At the r²SCAN+D4 level, a Zn atom occupying an Al lattice site (site 1 of 6) in monoclinic ordered AlAs₀.₅Sb₀.₅ (#6) (1 out of 12) shows a calculated maximum gap around the Fermi energy of 0.831 eV and a calculated energy separation between the highest filled and lowest empty states of 0.000 eV.
At the DFT (PBEsol) level, Ba substituting for Sr in Sr2IrPt3Ge4 (C222) (1 in 6) shows an electronic density of states near the Fermi level (within about 0.4 eV) of 0.463 states/eV per atom.
According to DFT (PBEsol), W substituting for Sn in Cu3Sn (P63/mmc) (25% W) has an electronic density of states near the Fermi level (within about 0.4 eV) of 0.446 states/eV per atom.
According to SevenNet-l3i5 (machine-learned potential), a W atom occupying a Ti lattice site (site 3 of 3) in monoclinic Ti₃PtSi₄ (#6) (1 out of 12) has a ΔE_sub of 1.13 eV.
At the DFT (PBEsol) level, rhombohedral AlB₃As₄(11-20) surface (#160) (t_film = 7.0 Å) shows a specific surface energy of 0.96 J/m^2.
At the r²SCAN+D3(BJ) level, tetragonal Pd₄Au₃Sn(100) surface (#139) (t_film = 4.2 Å) (remark: doubtful: it includes the strain energy of another functional's geometry) shows a specific surface energy of 1.61 J/m^2.
At the HSE06 hybrid DFT level, tetragonal Ni₂CuAl(100) surface (#139) (t_film = 7.4 Å) shows a WF of 4.56 eV.
At the r²SCAN+rVV10 level, a neutral Cl vacancy in rhombohedral Rb₂MnHgCl₆ (#148) (30-atom supercell, elemental reference states) (remark: not the ground state) shows a formation enthalpy of 2.33 eV.
At the r2SCAN meta-GGA level, a neutral F vacancy (site 2 of 3) in monoclinic Rb₂KYF₆ (#14) (supercell size: 40 atoms) shows a net spin magnetisation per cell of 1 Bohr magnetons and a maximum local spin moment of 0.051 Bohr magnetons.
At the DFT (PBEsol) level, rhombohedral Zr₂Ir₃In₂ (#166) shows an electronic density of states near the Fermi level (within about 0.4 eV) of 0.351 states/eV per atom.
According to HSE06+D3(BJ), a free-standing 2D crystal of monoclinic TaWMo₃S₁₀ (#8) (thickness 1 layer) has a calculated band gap of 0.00 eV.
According to DFT (PBEsol), a S atom occupying an I lattice site (6-fold site) in orthorhombic Cs₂SnBrI₃ (#71) (1 out of 15) (remark: doubtful: it relaxed to a cell whose proportions differ from the given one's by over 8%) has a calculated maximum gap around the Fermi energy of 0.606 eV and a calculated energy separation between the highest filled and lowest empty states of 0.000 eV.
According to PBEsol+DMFT, L12 FePd₃ has a largest paramagnetic-state d-shell local moment at long times of 2.987 Bohr magnetons and a largest instantaneous d-electron local moment of 3.097 Bohr magnetons.
At the rev-vdW-DF2 level, a free-standing 2D crystal of monoclinic InGa₂Te₃ (#12) (N = 2 layers) shows a CBM depth below vacuum of 4.10 eV.
At the r2SCAN meta-GGA level, a Ru atom occupying a Ti lattice site in C54-TiSi₂ (1 out of 12) shows a unit-cell parameter a of 4.748 Å, a cell parameter along the b axis of 8.197 Å, a cell parameter along the c axis of 8.511 Å, an average distance from the dopant site to its 10 nearest neighbors of 2.664 Å and a volume change per atom of -1.107 %.
According to OFR2, Ti3MoN2 (C2/m) (remark: doubtful: it includes the strain energy of another functional's geometry) has a ΔHf of -1.20 eV atom⁻¹.